Simulation summary

Task: estimate the r²SCAN result for an O atom (bonded to 1 In and 2 Ga at 1.83 to 2.18 Å) in amorphous InGaZnO4 of low density (4.75 g/cm³) (defect-free, quenched sample 8) (remark: such values missed their lab check; a learned potential made the glass).
Answer: ¹⁷O quadrupolar coupling constant C_Q 5.75 MHz and quadrupole asymmetry parameter η 0.50